With PBEsol ΔSCF on r²SCAN+rVV10 geometries, we obtain for a Si atom (bonded to H and 3 C) of intact adsorbed SiHMe3 on bare TiN(100) (coverage 0.86 per nm²) (remark: not checked against measurements; the hole is probably overscreened in this small cell) a core-level Si 2p3/2 binding-energy shift (relative to Si bonded to H and 3 C in gaseous SiHMe3, after adding the adsorbate-free surface's work function) of -1.21 eV.

Calculations on a Si atom (in Cl5Si2; bonded to 3 Cl and Si) of reacted Si2Cl6 (split into Cl5Si2 (on Si) and Cl (on Si)) on bare Si(100) slab with p(2×2) dimer buckling (coverage = 0.85/nm2) with PBEsol ΔSCF on r²SCAN+rVV10 geometries (remark: not checked against measurements; other products may be lower) yield a Si 2p3/2 core-electron binding energy shift (ΔCEBE) relative to Si bound to 3 Cl and Si in an isolated Si2Cl6 molecule of -1.39 eV.

Calculations on a Si atom (in Cl2HSi; bonded to H and 2 Cl, and to O of the surface) of reacted SiHCl3 (split into Cl2HSi (on O) and Cl (on Mo)) on Mo(110) with half a monolayer of O adsorbed at three-fold hollows in a (2×1) pattern (coverage = 0.89/nm2) with r²SCAN ΔSCF on r²SCAN+rVV10 geometries (remark: not checked against measurements; other products may be lower) yield a Si 2p3/2 core-level shift relative to Si bonded to H and 3 Cl in gas-phase SiHCl3, with the work function of the adsorbate-free surface added of -1.60 eV, an initial-state part of the Si 2p3/2 shift (relative to Si bonded to H and 3 Cl in gaseous SiHCl3, after adding the adsorbate-free surface's work function) of 0.27 eV and a final-state (screening) part of the Si 2p3/2 shift (relative to Si bonded to H and 3 Cl in gaseous SiHCl3, after adding the adsorbate-free surface's work function) of -1.87 eV.

With PBEsol ΔSCF on r²SCAN+rVV10 geometries, we obtain for a Si atom (in C2H6ClSi; bonded to 2 C and Cl, and to O of the surface) of the adsorbed product of the step O-H* + SiMe3Cl → O-SiMe2Cl* + CH4 on hydroxylated α-cristobalite SiO2(101) (single silanols, 4.9 OH/nm²) (coverage = 0.61/nm2) (remark: not checked against measurements; the product may have lower forms) a Si 2p3/2 binding energy shift relative to Si bonded to 3 C and one Cl in gas-phase SiMe3Cl of 0.81 eV.